cubic CdGa4O8Zn in F-43m (at 20 GPa) was studied in HSE06@PBE, where its theoretical band-gap energy equals 4.21 eV.

MnFeCo3Ni3 in P-4m2 was studied in vdW-DF2, where its theoretical band-gap energy equals 0.00 eV.